DFT results

[DFT (PBEsol)] Sn₃C₅ [P-43m, no. 215]: N(E) within ~0.2 eV of E_F = 0.195 states/eV per atom
[r2SCAN+rVV10] V₅Pd [Cmmm, no. 65], -0.75% uniaxial strain along [001]: N(E) within ~0.2 eV of E_F = 0.838 states/eV per atom, strain energy = 0.498 meV per atom, uniaxial normal stress (compression negative) = -1.650 GPa
[LDA+U] CaSrSb₂As₂ [Pm, no. 6]: N(E) within ~0.2 eV of E_F = 0.277 states/eV per atom
[DFT (PBEsol)] LaAgSi [I4₁md, no. 109], -1.2% biaxial strain in the (001) plane: N(E) within ~0.2 eV of E_F = 0.773 states/eV per atom, strain energy = 2.777 meV per atom, mean in-plane stress σ_∥ (positive = tensile) = -1.751 GPa
[TM] Hf₃S₂Se₂Te₂ [P3m1, no. 156], -1.5% biaxial strain in the (0001) plane: N(E) within ~0.2 eV of E_F = 0.228 states/eV per atom
[DFT (r2SCAN)] MnFe5 [F-43m], at 5 GPa: N(E) within ~0.2 eV of E_F = 0.393 states/eV per atom, spin polarization ratio near the Fermi energy = 52.23 %, max. atomic spin moment m_s = 3.570 μB
[mBEEF] Sr₂SnAgN [P4/mmm, no. 123]: N(E) within ~0.2 eV of E_F = 0.533 states/eV per atom
[hybrid DFT (HSE06)] Mg₂Cu₃As [R-3m, no. 166]: N(E) within ~0.2 eV of E_F = 0.255 states/eV per atom
[hybrid DFT (HSE06)] LaY₂NC₂ [P-3m1, no. 164], +2% biaxial strain in the (0001) plane, other dimensions held: N(E) within ~0.2 eV of E_F = 0.784 states/eV per atom, strain energy = 12.23 meV per atom, mean in-plane stress σ_∥ (positive = tensile) = 5.487 GPa
[DFT (LDA)] L12 PtCu₃: N(E) within ~0.2 eV of E_F = 0.472 states/eV per atom, Fermi-surface average of v_F = 5.687 10⁵ m/s
[DFT (PBEsol)] ScIn₂Al [P4/mmm, no. 123], on the lattice of YIn2Al: N(E) within ~0.2 eV of E_F = 0.506 states/eV per atom, direction-averaged ω_p = 5.925 eV, ab-plane unscreened plasma frequency = 6.083 eV, Drude plasma frequency for light polarized along c = 5.594 eV, mean ρ_0 × λ over crystal directions = 11.04 10⁻¹⁶ Ω m², ρλ figure of merit for basal-plane transport = 10.37 10⁻¹⁶ Ω m²
[vdW-DF3-opt2] Si₃GeSn₂ [P3m1, no. 156], -2.25% biaxial strain in the (0001) plane, other dimensions held: N(E) within ~0.2 eV of E_F = 0.029 states/eV per atom, strain energy = 13.51 meV per atom, mean in-plane stress σ_∥ (positive = tensile) = -3.828 GPa
[r2SCAN+rVV10] SnN [P-62m]: N(E) within ~0.2 eV of E_F = 0.136 states/eV per atom
[DFT (PBEsol)] Hf₂Sn [Cmmm, no. 65], +2% biaxial strain in the (100) plane: N(E) within ~0.2 eV of E_F = 0.705 states/eV per atom, strain energy = 7.032 meV per atom, mean in-plane stress σ_∥ (positive = tensile) = 2.511 GPa
[DFT (PBEsol)] dihafnium sulfide [P6₃/mmc, no. 194], -0.75% biaxial strain in the (0001) plane (remark: doubtful): N(E) within ~0.2 eV of E_F = 0.489 states/eV per atom
[DFT (PBEsol)] Sc₂Ag₂C [R-3m, no. 166]: N(E) within ~0.2 eV of E_F = 0.470 states/eV per atom, Hill shear modulus = 38.52 GPa, Young's modulus (Voigt–Reuss–Hill average) = 101.9 GPa, elastic stiffness c11 = 147.1 GPa, elastic stiffness c12 = 68.11 GPa, elastic stiffness c13 = 66.93 GPa